1. sodium nickel oxide(1 0 0) surface (space group Pmmn), 4.2 Å slab: hybrid DFT (HSE06) largest spin moment on one atom 1.627 μB